Relaxed structures from a DFT study of an Al vacancy near the interface of Si3N4 on the polar faces of Al0.25Ga0.75N

They can include metastable forms and reference structures, such as a clean host or a free molecule. Learned potentials proposed many of the starting structures, and made any amorphous part.

A periodic cell (Al19Ga55H21N146Si50, charge -2, net moment 1 μB), relaxed in HSE06:
291
Lattice="11.4786 0 0 -0.4415 11.4701 0 -0.3003 -0.2072 23.7841" pbc="T T T"
H 7.29 10.318 0.014
N 10.2 1.196 0.456
N 0.04 6.634 0.519
N 9.171 4.412 0.664
N 6.984 1.979 0.769
N 3.832 2.713 0.827
N 0.749 3.523 0.828
N 6.087 5.024 0.755
N 2.123 8.903 0.837
N 10.564 9.685 0.819
N 4.303 11.076 0.767
N 1.638 0.413 0.938
N 3.105 5.808 0.91
N 8.302 7.379 0.894
N 5.243 8.043 0.91
N 7.47 10.422 0.999
Ga 8.733 2.499 1.25
Ga 10.136 7.862 1.337
Al 9.252 10.967 1.327
Ga 6.54 0.279 1.43
Ga 3.357 0.894 1.446
Al 0.405 1.674 1.351
Ga 5.692 3.19 1.406
Ga 10.945 4.877 1.403
Ga 7.833 5.583 1.438
Ga 1.794 7.049 1.376
Al 0.838 10.189 1.431
Ga 2.585 4.107 1.45
Al 4.758 6.268 1.454
Ga 3.898 9.328 1.502
Ga 6.988 8.63 1.55
N 8.788 2.503 3.222
N 9.223 10.935 3.233
N 0.352 1.751 3.255
N 10.953 4.854 3.302
N 7.813 5.561 3.338
N 1.745 7.112 3.34
N 10.091 7.844 3.271
N 0.858 10.076 3.33
N 6.522 0.208 3.366
N 3.486 0.96 3.385
N 5.662 3.323 3.355
N 2.575 4.064 3.387
N 4.819 6.331 3.366
N 6.943 8.617 3.449
N 3.896 9.326 3.417
Ga 1.677 0.447 3.932
Ga 10.09 1.245 3.943
Ga 0.777 3.543 3.925
Al 3.033 5.838 3.933
Ga 10.54 9.634 3.949
Ga 7.004 2.017 3.95
Ga 3.898 2.765 3.997
Ga 9.189 4.286 3.994
Al 6.093 5.063 3.986
Ga -0.036 6.612 4.048
Ga 8.334 7.336 3.983
Al 5.212 8.08 4.019
Al 2.133 8.844 4.008
Ga 7.449 10.435 3.977
Ga 4.341 11.145 4.043
N 0.973 3.342 5.835
N 9.059 4.223 5.837
N 1.693 0.444 5.898
N 10.079 1.223 5.891
N 6.954 1.922 5.905
N 3.898 2.753 5.935
N 6.07 5.058 5.864
N 2.997 5.857 5.851
N 0.034 6.772 5.888
N 8.327 7.361 5.91
N 5.194 8.136 5.895
N 2.204 8.883 5.901
N 10.514 9.683 5.888
N 7.409 10.45 5.925
N 4.363 11.134 5.99
Al 6.537 0.204 6.539
Ga 8.75 2.522 6.504
Ga 5.683 3.264 6.526
Ga 7.902 5.53 6.484
Ga 4.767 6.329 6.521
Al 1.702 7.114 6.487
Ga 10.134 7.844 6.517
Ga 6.985 8.63 6.506
Al 3.904 9.373 6.531
Ga 0.825 10.119 6.541
Ga 9.197 10.92 6.545
Ga 3.446 0.968 6.566
Ga 0.35 1.684 6.586
Ga 2.599 4.089 6.554
N 6.533 0.207 8.446
N 7.823 5.552 8.432
N 1.746 7.103 8.386
N 3.93 9.331 8.425
N 3.422 0.997 8.534
N 0.417 1.674 8.54
N 8.751 2.483 8.457
N 5.636 3.28 8.494
N 2.628 4.004 8.498
N 4.823 6.317 8.485
N 10.1 7.912 8.472
N 6.946 8.621 8.455
N 0.848 10.181 8.525
N 9.206 10.914 8.503
N 11.016 4.77 8.865
Ga 9.211 4.303 9
Al 6.112 5.035 9.043
Ga -0.034 6.589 8.987
Ga 8.324 7.344 9.008
Al 5.226 8.086 9.032
Ga 10.081 1.238 9.113
Ga 6.987 1.995 9.086
Al 3.907 2.756 9.105
Ga 3.013 5.818 9.098
Ga 2.155 8.849 9.109
Ga 7.427 10.4 9.083
Ga 4.311 11.131 9.068
Al 1.716 0.44 9.173
Ga 0.858 3.492 9.151
Ga 10.554 9.677 9.177
N 6.108 5.004 10.945
N 8.338 7.38 10.928
N 5.21 8.083 10.926
N 3.909 2.759 11.009
N 9.119 4.297 10.973
N -0.009 6.711 10.958
N 4.266 11.045 11.014
N 1.695 0.443 11.105
N 10.067 1.296 11.06
N 7.029 1.967 11.067
N 2.956 5.838 11.051
N 2.186 8.811 11.087
N 7.429 10.407 11.053
N 0.852 3.449 11.192
N 10.553 9.762 11.213
Ga 10.958 4.868 11.299
Ga 6.466 0.162 11.589
Al 8.775 2.575 11.576
Ga 5.673 3.23 11.615
Ga 7.848 5.615 11.576
Ga 4.771 6.268 11.555
Ga 10.099 7.902 11.6
Ga 6.986 8.589 11.561
Al 3.927 9.264 11.6
Ga 3.481 0.967 11.701
Al 0.353 1.693 11.674
Al 1.66 7.076 11.677
Ga 9.134 11.027 11.738
Ga 2.597 4.048 11.791
Ga 0.937 10.11 11.853
H 0.205 1.42 13.249
H 3.758 1.134 13.296
N 6.095 0.013 13.428
N 8.941 2.929 13.385
N 10.794 5.203 13.378
N 8.071 5.765 13.499
N 5.011 6.102 13.46
N 9.984 7.815 13.502
N 6.975 8.278 13.459
N 1.395 7.148 13.559
N 4.054 8.683 13.563
N 5.578 3.138 13.739
N 2.965 4.277 13.667
H -0.002 4.532 13.735
N 9.012 0.002 13.818
N 1.575 9.828 13.823
H 6.551 3.385 13.947
Si 9.178 4.564 13.877
H 4.26 9.617 13.949
Si 8.392 7.4 14
Si 5.487 7.612 14.039
Si -0.224 6.814 14.081
Si 4.561 4.649 14.215
H 0.453 2.644 14.286
Si 2.376 8.341 14.313
Si 5.599 1.349 14.44
H 9.313 10.977 14.357
Si 6.952 11.193 14.491
Si 8.836 1.722 14.567
N 0.562 3.38 14.994
Si 2.176 3.903 15.116
Si 0.898 10.602 15.111
N 7.253 1.385 15.155
N 1.53 0.802 15.387
N 10.675 10.655 15.534
N 9.221 4.326 15.557
N 3.369 2.741 15.712
N 8.457 7.851 15.715
N 4.657 0.47 15.773
N 10.098 1.841 15.771
N 5.683 7.653 15.755
N 6.584 10.179 15.793
N -0.391 6.78 15.853
Si 10.621 3.466 15.996
N 4.704 4.835 15.953
N 2.803 8.045 16.013
Si -0.097 0.814 16.131
Si 3.026 1.18 16.145
H 9.059 5.123 16.153
N 1.944 5.247 16.254
Si 7.031 8.587 16.285
Si 9.807 7.577 16.733
Si 4.369 7.931 16.746
Si 4.532 3.345 16.839
N 1.281 10.024 16.754
Si 5.265 10.867 16.774
H 6.402 2.047 16.915
Si 0.485 5.75 16.991
Si 3.437 5.393 17.052
Si -0.369 10.202 17.149
Si 2.506 9.159 17.443
N 4.239 9.577 17.381
N 11.062 4.212 17.451
N 5.685 2.358 17.576
H 6.809 6.056 17.687
N 2.589 1.356 17.79
N 10.297 8.914 17.781
N -0.146 0.316 17.861
N 9.401 6.433 17.936
N 6.84 0.123 18.032
N 4.049 6.703 17.951
N 7.076 8.77 18.004
N 3.495 4.007 18.061
H 2.016 0.627 18.184
N 0.601 6.745 18.43
H 8.753 2.138 18.492
Si 7.93 5.996 18.64
Si 7.362 10.361 18.727
Si 2.673 2.732 18.794
Si 10.058 3.891 18.886
Si 5.9 1.284 19.006
N 9.645 2.21 18.971
N 8.35 4.431 19.187
Si 10.568 6.513 19.218
N 2.107 8.843 19.182
Si 10.362 0.687 19.274
N 8.972 10.673 19.347
Si 10.104 9.297 19.479
Si 6.498 8.126 19.566
Si 4.269 6.278 19.667
N 4.976 -0.062 19.806
N 1.299 3.03 19.819
Si 1.598 7.263 19.78
N 10.929 4.975 19.916
N 3.815 2.294 19.975
N 5.419 4.906 20.018
N 2.559 5.86 20.12
N 7.496 6.861 20.091
N 4.892 7.926 20.118
N 6.395 2.488 20.218
N 9.895 7.774 20.16
N 6.634 9.756 20.165
Si 7.103 4.058 20.288
N 2.135 0.319 20.356
N -0.029 9.89 20.43
Si 1.716 10.062 20.419
Si 1.118 4.657 20.463
Si 4.893 3.368 20.609
Si 4.78 9.745 20.649
Si 3.768 0.733 20.652
Si 1.125 1.6 20.903
H -0.387 10.703 20.944
N 10.986 0.934 20.992
Si 8.692 7.371 21.312
H 0.145 8.217 21.338
N 0.692 7.358 21.387
N 3.138 9.891 21.512
Si 7.259 10.094 21.764
N 8.369 0.277 22.012
N 7.344 4.325 22.023
N 0.765 4.826 22.171
N 9.543 6.026 22.196
N 8.198 8.743 22.155
N 5.527 10.151 22.247
N 4.064 0.94 22.326
N 4.505 3.641 22.26
H 7.57 0.817 22.359
Si 9.808 1.252 22.384
N 1.665 2.299 22.387
N 10.106 3.032 22.37
H 5.458 6.131 22.381
Si -0.171 6.238 22.496
Si 8.954 4.403 22.686
Si 5.758 4.745 22.794
Si 4.049 10.83 22.809
Si 3.42 2.411 22.896
Si 0.363 3.349 22.895
H 1.892 8.691 23.603
H 10.224 9.468 23.582
H 7.944 7.343 23.673
H 4.971 7.885 23.676

A periodic cell (Al19Ga55H21N146Si50, charge -3), relaxed in HSE06:
291
Lattice="11.4786 0 0 -0.4415 11.4701 0 -0.3003 -0.2072 23.7841" pbc="T T T"
H 7.292 10.319 0.017
N 10.202 1.196 0.457
N 0.042 6.635 0.521
N 9.173 4.413 0.667
N 6.986 1.979 0.766
N 3.834 2.714 0.83
N 0.752 3.522 0.828
N 6.09 5.024 0.759
N 2.124 8.904 0.842
N 10.566 9.686 0.824
N 4.305 11.077 0.771
N 1.64 0.413 0.925
N 3.106 5.808 0.898
N 8.304 7.381 0.898
N 5.244 8.043 0.913
N 7.472 10.423 1.002
Ga 8.732 2.501 1.264
Ga 10.14 7.861 1.349
Al 9.255 10.968 1.337
Ga 6.543 0.282 1.44
Al 0.412 1.675 1.367
Ga 5.693 3.188 1.419
Ga 10.952 4.868 1.425
Ga 7.836 5.583 1.448
Ga 1.797 7.046 1.386
Al 0.841 10.193 1.439
Ga 3.353 0.897 1.458
Ga 2.584 4.11 1.469
Al 4.754 6.267 1.461
Ga 3.897 9.328 1.51
Ga 6.989 8.63 1.558
N 8.792 2.506 3.227
N 9.223 10.935 3.237
N 0.356 1.746 3.255
N 10.961 4.849 3.311
N 7.814 5.565 3.343
N 1.746 7.109 3.344
N 10.092 7.845 3.278
N 0.861 10.076 3.333
N 6.524 0.211 3.372
N 3.487 0.96 3.39
N 5.667 3.322 3.36
N 2.584 4.069 3.387
N 4.819 6.332 3.368
N 3.897 9.327 3.423
N 6.941 8.62 3.454
Ga 10.102 1.25 3.95
Al 3.031 5.831 3.947
Ga 1.674 0.453 3.957
Ga 7.011 2.022 3.964
Ga 3.894 2.771 4.016
Ga 0.795 3.529 4.04
Ga 9.206 4.291 4.008
Al 6.094 5.063 3.992
Ga 8.335 7.338 3.989
Al 5.211 8.079 4.026
Al 2.131 8.841 4.016
Ga 10.545 9.635 3.955
Ga 7.452 10.438 3.985
Ga -0.037 6.597 4.062
Ga 4.341 11.149 4.052
N 9.023 4.234 5.841
N 1.702 0.413 5.91
N 10.09 1.228 5.893
N 6.969 1.92 5.914
N 3.932 2.747 5.946
N 0.915 3.399 5.883
N 6.061 5.065 5.869
N 2.992 5.85 5.856
N 0.026 6.803 5.895
N 8.321 7.369 5.915
N 5.193 8.134 5.902
N 2.209 8.873 5.907
N 10.511 9.691 5.893
N 7.413 10.452 5.932
N 4.37 11.129 5.996
Al 6.541 0.207 6.54
Ga 0.392 1.758 6.545
Ga 8.77 2.527 6.5
Ga 5.69 3.263 6.527
Ga 2.529 4.045 6.516
Ga 7.883 5.541 6.485
Ga 4.749 6.32 6.522
Al 1.701 7.103 6.485
Ga 10.126 7.861 6.517
Ga 6.98 8.635 6.508
Al 3.903 9.372 6.532
Ga 0.829 10.115 6.543
Ga 9.207 10.939 6.544
Ga 3.443 0.975 6.559
N 7.817 5.561 8.438
N 1.746 7.103 8.388
N 3.93 9.333 8.43
N 6.535 0.21 8.451
N 3.426 0.998 8.538
N 0.423 1.673 8.539
N 8.755 2.487 8.459
N 5.644 3.283 8.502
N 2.632 4.003 8.495
N 4.82 6.321 8.491
N 10.093 7.921 8.476
N 6.943 8.625 8.461
N 0.849 10.178 8.536
N 9.207 10.919 8.507
Ga 9.191 4.304 9.002
N 11.006 4.785 8.991
Al 6.107 5.039 9.044
Ga -0.033 6.613 8.989
Ga 8.321 7.35 9.012
Al 5.224 8.087 9.032
Ga 10.095 1.246 9.102
Ga 6.992 1.998 9.084
Al 3.907 2.761 9.095
Ga 0.867 3.485 9.118
Ga 3.009 5.808 9.088
Ga 2.156 8.849 9.11
Ga 7.429 10.405 9.08
Ga 4.31 11.135 9.063
Al 1.717 0.445 9.165
Ga 10.554 9.685 9.176
N 6.102 5.011 10.948
N 8.337 7.385 10.934
N 5.21 8.088 10.93
N 3.912 2.762 11.009
N 9.094 4.297 10.98
N -0.008 6.738 10.964
N 4.268 11.048 11.015
N 1.702 0.445 11.111
N 10.068 1.302 11.059
N 7.028 1.966 11.071
N 2.951 5.842 11.051
N 2.19 8.815 11.093
N 7.431 10.409 11.055
N 0.858 3.446 11.191
Ga 10.957 4.869 11.208
N 10.552 9.77 11.219
Ga 6.467 0.163 11.586
Al 8.773 2.576 11.577
Ga 5.675 3.235 11.608
Ga 7.842 5.621 11.581
Ga 4.763 6.271 11.552
Ga 10.098 7.91 11.605
Ga 6.986 8.594 11.563
Al 3.928 9.269 11.599
Ga 3.488 0.974 11.691
Al 0.355 1.7 11.669
Al 1.659 7.081 11.679
Ga 9.136 11.036 11.729
Ga 2.592 4.05 11.783
Ga 0.938 10.115 11.847
H 0.201 1.421 13.246
H 3.813 1.153 13.302
N 6.093 0.001 13.426
N 8.941 2.93 13.388
N 10.791 5.213 13.37
N 8.07 5.769 13.505
N 5.007 6.106 13.462
N 9.982 7.822 13.51
N 6.974 8.282 13.464
N 1.396 7.15 13.565
N 4.053 8.686 13.569
N 5.576 3.144 13.737
N 2.963 4.277 13.667
H 0.006 4.538 13.688
N 9.006 0.008 13.824
N 1.576 9.832 13.829
H 6.549 3.387 13.95
Si 9.186 4.569 13.867
Si 8.391 7.402 14.002
Si 5.485 7.614 14.039
H 4.26 9.621 13.951
Si -0.227 6.811 14.077
Si 4.558 4.651 14.212
H 0.448 2.649 14.281
Si 2.375 8.343 14.315
Si 5.575 1.344 14.42
H 9.307 10.982 14.358
Si 6.947 11.198 14.492
Si 8.827 1.726 14.568
N 0.56 3.378 14.996
N 7.239 1.389 15.148
Si 2.172 3.904 15.113
Si 0.896 10.604 15.114
N 1.526 0.804 15.389
N 10.673 10.657 15.538
N 9.219 4.329 15.551
N 3.365 2.741 15.713
N 8.456 7.854 15.719
N 4.649 0.466 15.772
N 10.091 1.844 15.775
N 5.681 7.656 15.758
N 6.581 10.183 15.796
N -0.391 6.784 15.855
Si 10.617 3.47 15.99
N 4.702 4.836 15.952
N 2.801 8.047 16.018
Si -0.101 0.818 16.131
Si 3.023 1.18 16.146
H 9.06 5.13 16.143
N 1.942 5.248 16.255
Si 7.029 8.591 16.286
Si 9.807 7.58 16.734
Si 4.367 7.933 16.748
Si 4.529 3.345 16.836
N 1.28 10.028 16.759
Si 5.262 10.87 16.773
H 6.393 2.042 16.907
Si 0.482 5.752 16.99
Si 3.436 5.394 17.052
Si -0.37 10.207 17.153
N 11.058 4.214 17.448
Si 2.504 9.161 17.445
N 4.238 9.579 17.385
N 5.682 2.357 17.573
H 6.81 6.059 17.687
N 2.588 1.357 17.792
N 10.297 8.917 17.784
N -0.149 0.321 17.863
N 9.401 6.437 17.939
N 6.838 0.126 18.034
N 4.049 6.703 17.952
N 7.074 8.773 18.006
N 3.495 4.007 18.06
H 2.017 0.628 18.189
N 0.601 6.747 18.431
H 8.754 2.139 18.489
Si 7.93 5.998 18.64
Si 7.36 10.365 18.729
Si 2.674 2.733 18.795
Si 10.056 3.894 18.884
Si 5.897 1.288 19.006
N 9.644 2.212 18.973
N 8.349 4.433 19.186
Si 10.568 6.515 19.22
N 2.106 8.844 19.184
Si 10.361 0.691 19.279
N 8.971 10.676 19.349
Si 10.103 9.299 19.481
Si 6.498 8.129 19.568
Si 4.269 6.279 19.669
N 4.975 -0.059 19.806
N 1.3 3.032 19.819
Si 1.596 7.263 19.783
N 10.928 4.976 19.915
N 3.818 2.295 19.973
N 5.419 4.908 20.017
N 2.559 5.861 20.12
N 7.496 6.863 20.092
N 4.892 7.927 20.119
N 6.395 2.491 20.216
N 9.894 7.776 20.162
N 6.633 9.758 20.167
Si 7.104 4.061 20.292
N 2.135 0.321 20.358
N -0.03 9.893 20.431
Si 1.716 10.064 20.422
Si 1.115 4.657 20.466
Si 4.893 3.371 20.611
Si 3.768 0.735 20.655
Si 4.779 9.749 20.653
Si 1.125 1.603 20.907
H -0.387 10.708 20.944
N 10.986 0.936 20.993
Si 8.693 7.371 21.315
H 0.145 8.216 21.34
N 0.691 7.358 21.388
N 3.138 9.894 21.513
Si 7.258 10.097 21.767
N 8.369 0.278 22.015
N 7.346 4.326 22.024
N 0.762 4.826 22.17
N 9.543 6.027 22.196
N 8.197 8.745 22.152
N 5.525 10.154 22.247
N 4.066 0.942 22.326
N 4.506 3.642 22.261
H 7.574 0.813 22.382
Si 9.809 1.253 22.397
N 1.669 2.304 22.385
N 10.107 3.033 22.37
H 5.466 6.128 22.381
Si -0.17 6.238 22.506
Si 8.957 4.403 22.694
Si 5.761 4.744 22.803
Si 4.05 10.834 22.817
Si 3.421 2.412 22.904
Si 0.365 3.35 22.901
H 1.893 8.691 23.608
H 10.228 9.468 23.588
H 7.947 7.341 23.677
H 4.97 7.886 23.68

A periodic cell (Al19Ga55H21N146Si50, charge +4, net moment 1 μB), relaxed in HSE06:
291
Lattice="11.4786 0 0 -0.4415 11.4701 0 -0.3003 -0.2072 23.7841" pbc="T T T"
H 7.227 10.369 0.012
N 10.174 1.216 0.479
N 0.022 6.655 0.524
N 9.158 4.425 0.702
N 6.048 5.047 0.749
N 3.801 2.731 0.838
N 0.725 3.534 0.839
N 2.1 8.922 0.826
N 10.543 9.708 0.802
N 4.282 11.091 0.771
N 6.957 2.002 0.855
N 8.269 7.41 0.883
N 5.208 8.053 0.903
N 1.605 0.444 1.026
N 7.438 10.447 0.998
Ga 8.728 2.476 1.122
N 3.061 5.8 1.055
Ga 10.969 4.918 1.325
Ga 7.777 5.625 1.341
Ga 1.764 7.082 1.34
Ga 10.108 7.887 1.262
Al 9.222 10.983 1.282
Ga 6.497 0.281 1.405
Ga 3.352 0.908 1.418
Al 0.37 1.706 1.358
Ga 5.642 3.221 1.372
Al 4.738 6.285 1.439
Al 0.814 10.202 1.405
Ga 2.534 4.077 1.469
Ga 6.947 8.662 1.507
Ga 3.874 9.347 1.474
N 10.064 7.867 3.246
N 9.201 10.95 3.221
N 0.322 1.797 3.314
N 8.755 2.508 3.278
N 10.933 4.879 3.309
N 7.788 5.576 3.34
N 0.837 10.084 3.327
N 6.498 0.213 3.369
N 3.475 0.97 3.384
N 5.615 3.338 3.36
N 4.805 6.342 3.376
N 1.709 7.136 3.355
N 6.921 8.63 3.433
N 3.876 9.332 3.41
N 2.497 4.05 3.463
Ga 9.154 4.304 3.503
Ga 1.671 0.458 3.866
Ga 10.076 1.233 3.914
Ga 6.941 2.019 3.869
Al 6.047 5.063 3.937
Al 3.009 5.839 3.864
Ga -0.062 6.659 3.907
Ga 8.31 7.381 3.91
Ga 10.525 9.664 3.89
Ga 7.427 10.449 3.93
Ga 3.859 2.76 3.988
Ga 0.721 3.556 3.989
Al 5.19 8.094 3.987
Al 2.124 8.871 3.975
Ga 4.315 11.149 4.012
N 6.08 5.034 5.838
N 2.973 5.833 5.837
N 0.029 6.863 5.83
N 1.692 0.462 5.872
N 10.098 1.2 5.885
N 6.944 1.956 5.876
N 3.856 2.761 5.942
N 8.328 7.388 5.872
N 5.183 8.13 5.881
N 2.176 8.872 5.888
N 10.531 9.666 5.86
N 7.409 10.476 5.903
N 4.343 11.134 5.973
N 0.645 3.603 6.106
Al 6.494 0.183 6.525
Ga 5.636 3.252 6.547
Ga 4.716 6.345 6.509
Al 1.782 7.13 6.485
Ga 10.075 7.924 6.531
Ga 6.935 8.701 6.495
Al 3.894 9.379 6.516
Ga 0.837 10.135 6.539
Ga 9.199 10.857 6.544
Ga 3.443 0.961 6.573
Ga 0.373 1.602 6.613
Ga 8.652 2.123 6.61
Ga 2.6 4.081 6.588
Ga 7.588 5.831 6.577
N 11.036 4.15 6.749
N 11.046 4.328 8.001
N 6.548 0.204 8.423
N 8.752 2.455 8.442
N 7.85 5.547 8.397
N 1.77 7.077 8.368
N 6.963 8.612 8.431
N 3.95 9.32 8.402
N 3.438 0.985 8.53
N 0.437 1.621 8.539
N 5.654 3.27 8.487
N 2.674 3.996 8.512
N 4.848 6.302 8.46
N 10.102 7.916 8.457
N 0.858 10.155 8.514
N 9.21 10.902 8.486
Ga 9.17 4.261 8.953
Al 5.239 8.08 9.044
Ga 6.952 1.967 9.138
Al 3.942 2.724 9.141
Al 6.095 5.006 9.084
Ga 3.06 5.8 9.142
Ga 0.067 6.911 9.111
Ga 8.326 7.381 9.055
Ga 2.215 8.884 9.138
Ga 7.427 10.4 9.114
Ga 4.328 11.12 9.09
Al 1.759 0.396 9.201
Ga 10.109 1.191 9.161
Ga 0.988 3.379 9.163
Ga 10.569 9.74 9.237
N 9.252 4.3 10.85
N 6.16 4.981 10.948
N 0.007 6.626 10.939
N 8.361 7.37 10.927
N 5.229 8.069 10.916
N 3.933 2.744 11.021
N 4.284 11.03 11.013
N 1.703 0.423 11.094
N 10.085 1.273 11.062
N 7.06 1.971 11.067
N 0.846 3.474 11.098
N 2.994 5.826 11.055
N 2.199 8.787 11.079
N 7.445 10.398 11.056
N 10.569 9.745 11.219
Ga 10.998 4.838 11.529
Ga 6.479 0.153 11.629
Al 8.812 2.569 11.572
Ga 7.891 5.605 11.585
Ga 4.818 6.261 11.594
Ga 10.098 7.903 11.645
Ga 6.989 8.585 11.593
Al 3.951 9.25 11.637
Ga 3.49 0.942 11.743
Al 0.376 1.675 11.67
Ga 5.692 3.212 11.688
Al 1.715 7.056 11.718
Ga 2.645 4.038 11.819
Ga 9.13 11.015 11.823
Ga 0.968 10.097 11.917
H 0.261 1.5 13.237
H 3.657 1.089 13.307
N 6.115 0.029 13.446
N 8.973 2.947 13.357
N 10.825 5.184 13.431
N 8.108 5.752 13.474
N 5.038 6.09 13.468
N 10.003 7.798 13.507
N 6.991 8.256 13.456
N 1.402 7.15 13.554
N 4.071 8.678 13.56
N 5.596 3.135 13.746
N 2.967 4.28 13.67
N 9.049 -0.008 13.805
N 1.586 9.822 13.814
H 0.005 4.518 13.877
Si 9.18 4.557 13.934
H 6.562 3.397 13.974
Si 8.404 7.396 14.026
H 4.276 9.606 13.965
Si -0.199 6.827 14.135
Si 5.5 7.604 14.067
Si 4.566 4.647 14.245
H 0.477 2.644 14.329
Si 2.396 8.339 14.338
H 9.349 10.983 14.379
Si 5.649 1.355 14.499
Si 6.982 11.192 14.51
Si 8.874 1.735 14.565
N 0.57 3.405 15.007
Si 2.191 3.907 15.146
Si 0.913 10.606 15.114
N 7.304 1.394 15.157
N 1.548 0.808 15.374
N 10.687 10.654 15.518
N 9.224 4.309 15.591
N 3.393 2.748 15.712
N 8.467 7.839 15.718
N 4.685 0.483 15.781
N 10.131 1.841 15.751
N 5.696 7.655 15.766
N 6.605 10.178 15.797
N -0.382 6.772 15.87
Si 10.639 3.459 16.037
N 4.716 4.841 15.964
N 2.818 8.046 16.013
Si -0.075 0.807 16.137
Si 3.041 1.187 16.15
H 9.029 5.084 16.21
N 1.958 5.258 16.261
Si 7.044 8.587 16.306
N 1.288 10.016 16.741
Si 9.81 7.571 16.757
Si 4.381 7.934 16.764
Si 5.282 10.867 16.794
Si 4.547 3.35 16.863
H 6.442 2.076 16.962
Si 0.501 5.745 17.019
Si 3.447 5.4 17.071
Si -0.365 10.191 17.142
N 4.246 9.581 17.383
N 11.077 4.213 17.479
Si 2.514 9.169 17.454
N 5.702 2.369 17.603
H 6.807 6.046 17.707
N 2.594 1.363 17.789
N 10.301 8.909 17.785
N -0.14 0.309 17.852
N 9.403 6.422 17.948
N 6.846 0.122 18.043
N 4.058 6.709 17.965
N 7.083 8.767 18.016
N 3.503 4.012 18.073
H 2.032 0.626 18.188
N 0.604 6.748 18.445
H 8.745 2.149 18.518
Si 7.93 5.993 18.658
Si 7.37 10.361 18.739
Si 2.675 2.735 18.799
Si 10.064 3.892 18.916
Si 5.908 1.279 19.025
N 9.651 2.21 18.973
N 8.358 4.432 19.217
Si 10.568 6.514 19.232
N 2.111 8.852 19.187
Si 10.362 0.683 19.256
N 8.98 10.671 19.35
Si 10.11 9.299 19.484
Si 6.496 8.125 19.574
Si 4.27 6.286 19.685
N 4.983 -0.065 19.829
N 1.306 3.036 19.834
Si 1.606 7.272 19.784
N 10.934 4.983 19.946
N 3.813 2.294 19.985
N 5.423 4.909 20.058
N 2.561 5.866 20.135
N 7.492 6.862 20.11
N 4.891 7.93 20.134
N 9.894 7.777 20.173
N 6.639 9.752 20.18
N 6.397 2.482 20.252
Si 7.098 4.057 20.296
N 2.135 0.323 20.363
N -0.028 9.891 20.442
Si 1.714 10.067 20.424
Si 1.136 4.667 20.464
Si 4.89 3.364 20.617
Si 3.767 0.734 20.656
Si 4.781 9.738 20.657
Si 1.127 1.603 20.898
N 10.984 0.948 20.99
H -0.389 10.699 20.959
Si 8.683 7.384 21.313
H 0.15 8.234 21.347
N 0.695 7.373 21.402
N 3.135 9.891 21.528
Si 7.258 10.086 21.771
N 8.369 0.28 22.004
H 7.543 0.87 22.137
N 7.33 4.333 22.05
N 0.774 4.833 22.191
N 9.536 6.035 22.22
N 8.195 8.739 22.203
N 4.053 0.949 22.344
Si 9.802 1.263 22.321
N 4.484 3.651 22.275
N 5.53 10.15 22.272
N 1.644 2.289 22.408
N 10.084 3.043 22.395
H 5.437 6.173 22.395
Si -0.175 6.245 22.455
Si 8.944 4.421 22.668
Si 5.73 4.773 22.755
Si 4.041 10.832 22.791
Si 3.397 2.42 22.886
Si 0.355 3.352 22.881
H 1.871 8.71 23.589
H 10.201 9.493 23.562
H 7.912 7.415 23.658
H 4.937 7.899 23.666
